Computed values

According to r2SCAN-D4//ωB97X-D3(BJ), the gas-phase dissociation BEt2Cl → BEt2 + Cl (remark: not checked against measurements) has a dissociation energy at 0 K of 5.24 eV.

At the ωB97M-V//ωB97X-D3(BJ) level, Cl atom loss from gaseous TaCl4(NSi2H6) to form TaCl3(NSi2H6) (remark: not checked against measurements) shows a dissociation energy at 0 K of 3.82 eV.

According to CCSD(T)//ωB97X-D3(BJ), the gas-phase dissociation InMeF2 → InMeF + F (remark: not checked against measurements) has a dissociation energy at 0 K of 4.82 eV.

According to PBE0-D3(BJ)//ωB97X-D3(BJ), F atom loss from gaseous TiF4 to form TiF3 (remark: not checked against measurements) has a dissociation energy at 0 K of 5.59 eV.

According to CCSD(T)//ωB97X-D3(BJ), Br atom loss from gaseous BBr2(SH) to form BBr(SH) (remark: not checked against measurements) has a dissociation energy at 0 K of 4.18 eV.

According to r2SCAN-D4//ωB97X-D3(BJ), the reaction Pt(CO)3(g) → Pt(CO)2(g) + CO(g) (remark: not checked against measurements) has a dissociation energy at 0 K of 1.23 eV.

According to r2SCAN-D4//ωB97X-D3(BJ), H atom loss from gaseous GaH3 to form GaH2 (remark: not checked against measurements) has a dissociation energy at 0 K of 3.31 eV.

At the ωB97M-V//ωB97X-D3(BJ) level, the loss of one Mo atom from Mo(NH3) to give NH3 in the gas phase (remark: not checked against measurements; a ground state's spin is unsure) shows a dissociation energy at 0 K of 0.20 eV.

At the r2SCAN-D4//ωB97X-D3(BJ) level, the gas-phase dissociation Ta(NtBu)H3 → Ta(NtBu)H2 + H (remark: not checked against measurements) shows a dissociation energy at 0 K of 3.33 eV.

At the r2SCAN-D4//ωB97X-D3(BJ) level, H atom loss from gaseous C2H4 to form C2H3 (parent molecule: ethylene) (remark: not checked against measurements) shows a dissociation energy at 0 K of 4.47 eV.

According to CCSD(T)//ωB97X-D3(BJ), Cl atom loss from gaseous SnFCl to form SnF (remark: not checked against measurements) has a dissociation energy at 0 K of 4.02 eV.

At the r2SCAN-D4//ωB97X-D3(BJ) level, the gas-phase dissociation CH3CO → CH2=C=O + H (parent molecule: acetyl radical) (remark: not checked against measurements) shows a dissociation energy at 0 K of 1.78 eV.